At the r2SCANh level, Be16PbSi15As16P16 [P1] shows a net magnetization of 0.00 Bohr magnetons per atom.